{"formula": "La on Hf's site near the interface of monoclinic HfO2(001) on amorphous SiO2", "case": "site bonded to 7 O atoms, 0.9 Å on the monoclinic HfO2 side of interface 2", "xc": "HSE06", "remark": "one site in one model; involves a charge at which the stack's own anions bond to each other; this method missed its lab check", "+1/-1 transition energy with respect to the valence-band top of monoclinic HfO2 [eV]": 1.49, "(+1/-1) charge transition level below the CBM of monoclinic HfO2 [eV]": 4.19, "(+1/-1) charge transition level above the VBM of amorphous SiO2 [eV]": 2.10, "thermodynamic transition level (+1/-1), energy below the conduction band minimum of amorphous SiO2 [eV]": 5.37}